Computed values

Q: What does r2SCAN+rVV10//rev-vdW-DF2 give for the reaction Ru(CH2CHCH2)2(cod)* → Ru(CH2CHCH2)(CH2CCH2)(cod)* + H* on Ru(0001) precovered with 1.9 CH2CHCH2 per nm² (1.59 nm² cell, cod: 1,5-cyclooctadiene) (remark: the same calculation in rev-vdW-DF2 missed its lab check on clean surfaces' barriers)?
A: The reaction barrier measured from the adsorbed reactant is 0.73 eV.

Q: What does RPBE//rev-vdW-DF2 give for CH3CHCH2 on the Al/Cu-terminated η2-CuAl(001) surface, with a the longest and b the shortest cell axis (remark: the same calculation in rev-vdW-DF2 missed its lab check on binding energies)?
A: The ΔG_ads (harmonic approximation, 200 °C, 10 Pa) is 0.74 eV, the ΔG_ads (harmonic approximation, 300 °C, 10 Pa) is 1.01 eV and the ΔG_ads (harmonic approximation, 400 °C, 10 Pa) is 1.28 eV.

Task: estimate the HSE06 hybrid DFT result for a titanium interstitial in zincblende gallium arsenide in F-43m, no. 216 (charge +1, spin 3/2, about Td symmetry, nucleus: As with 4 Ga at 2.46 to 2.53 Å and 1 Ti at 2.85 Å, 2.85 Å from the atom with the most spin, mean of 6 alike).
Answer: arsenic-75 quadrupolar coupling constant CQ -11.8 MHz, asymmetry of the EFG tensor 0.83, local spin population from Voronoi analysis 0.082 electrons, p-projected spin magnetization within the atom's PAW sphere 0.024 electrons and atomic d spin population ρd (PAW sphere) 0.003 electrons

Task: estimate the optB88-vdW on rev-vdW-DF2 geometries result for an ordered monolayer of the carboxylic acid C19H38O2 (R-COOH → RCOO* + ½ H2, R = octadecyl) on bare WC(0001), ending in W (5.47 molecules/nm², 2 per cell) (remark: not checked against measurements; a carboxylate has bent over, and binds through its carbon too).
Answer: reaction energy per molecule relative to the uncoated surface and gas-phase molecules (negative = favorable) -4.23 eV